DFT results

According to HSE06, a 2D slab of trigonal CoS2O6F2 (P-3) (2 monolayers) has a maximum atom-resolved spin moment of 2.767 Bohr magnetons.
At the PBEsol level, tetragonal MgScNi (P4/mmm) shows a min. optical phonon freq. at Γ (imag. as negative) of 95.24 cm⁻¹.
At the PBEsol level, MgZrO3 (R3c) shows a strong-absorption onset (α = 10 μm⁻¹) of 5.003 eV, a reflectance at 589 nm of 13.21 %, a RI at 589 nm of 2.142, an extinction coefficient k at 589 nm of 0.000, a RI at 193 nm of 2.344 and an extinction coefficient k at 193 nm of 1.545.
According to LDA, the Mn_Hg defect in cubic HgTe (F-43m) (1 out of 16) (remark: doubtful: it includes the strain energy of another functional's geometry) has a substitutional energy of 0.51 eV.